Simulation summary

non-crystalline La2O3, reaction La-O + CH3OH → La-OCH3 + H-O of one molecule with one La-O bond, at one 2.41 Å bond picked as typical, with the attacked La bonded to 6 O, and the leaving O to 4 La at angles of 95°, 98° and 110° to the bond / r²SCAN+rVV10 (remark: this method missed its lab check on reaction energies; a learned potential made the glass; other bonds change too; the search is unsure in glasses with a metal; the molecule falls apart with no barrier; the attacked bond doesn't fully break; the search may have missed a lower form) / energy change on reaction, starting from the free gas and the gas-free glass (negative when favoured): 0.55 eV
Mg at the [1-10] Σ11 (113) symmetric tilt grain boundary in bcc Mo, substituting for Mo 1.5 Å from the boundary plane, one solute atom per 0.99 nm² / r2SCAN meta-GGA (remark: this method missed its lab check) / segregation energy relative to a substitutional site in bulk Mo (negative = favorable segregation): 0.02 eV
BN (F-43m), S on N's site next to a vacancy of N, charge +1, spin 1/2, about Cs symmetry, nucleus: B with 4 N at 1.55 to 1.57 Å, 2.45 Å from the atom with the most spin, mean of 2 alike / PBEsol on HSE06 geometries (remark: a lower, rearranged state exists) / isotropic hyperfine parameter a for ¹¹B: 7.73 MHz / A_dip(¹¹B) (A∥ = A_iso + 2A_dip): 0.97 MHz / ¹¹B nuclear quadrupole coupling eQV_zz/h: 0.26 MHz / net spin within the atom's Voronoi cell: 0.009 electrons
isolated slab with 6 metal-atom layers built from bulk ferroelectric Pca21 ZrO2 in the (100) orientation, polar axis c, 1×2 cell, bare, doped with 1 La for Zr and 1 F for O per 51 Å² cell, dopants in the second cation layer / PBEsol on r²SCAN+rVV10 geometries (remark: the same calculation in r2SCAN+rVV10 missed its lab check) / segregation energy, E(La at site) − E(La at slab centre): -0.586 eV per La
amorphous ternary oxide containing gallium and zinc in a mole ratio of 2 to 1, Ga atom (neighbours O at 1.88, 1.89 and 1.98 Å; H at 1.55 Å; nearest metal Ga at 3.02 Å; 1.55 Å from the defect) at interstitial H (charge -1; as H on metal; nearest metals Ga at 1.6 Å, Ga at 3.3 Å, Ga at 3.4 Å, Ga at 3.5 Å and Ga at 3.5 Å) / LAK on r²SCAN geometries (remark: such values missed their lab check; a learned potential made the glass; usually not the lowest form at this charge; the sign means little, as η is near 1) / nuclear quadrupole coupling constant C_Q of ⁷¹Ga: 36.0 MHz / η (EFG): 0.89
3C-gallium monophosphide, vanadium substituting for Ga, in the growth that favours it most, with chemical potentials relative to the elements of -1.72 eV for V and -0.93 eV for Ga / r²SCAN with HSE06 band edges (remark: not converged with the cell's size; not checked against measurements) / defect formation energy ΔHD,q (q = +1, EF = EV): 1.44 eV
non-crystalline GeSe2, one NH3 molecule, at one cell's lowest site, centred 2.79 Å from the nearest atom of the undisturbed glass, closest contact N to Ge 1.99 Å, at rest / r²SCAN+rVV10 (remark: a learned potential made the glass; bonds of the glass change) / 7th highest harmonic normal-mode frequency of the gas species with the glass network fixed: 840 1/cm / 8th highest harmonic normal-mode frequency of the gas species with the glass network fixed: 810 1/cm / 9th highest harmonic normal-mode frequency of the gas species with the glass network fixed: 440 1/cm / 10th highest harmonic normal-mode frequency of the gas species with the glass network fixed: 240 1/cm / 11th highest harmonic normal-mode frequency of the gas species with the glass network fixed: 240 1/cm / 12th highest harmonic normal-mode frequency of the gas species with the glass network fixed: 180 1/cm
CH2OH on Ir(211) with 9.1 preadsorbed CO per nm², 1.09 nm² cell / optB88-vdW//rev-vdW-DF2 (remark: the same calculation in rev-vdW-DF2 missed its lab check on clean surfaces; the layer rearranges into a higher form than its reference, and a lower one may exist) / energy of formation from CH4(g), H2O(g) and H2(g): 1.25 eV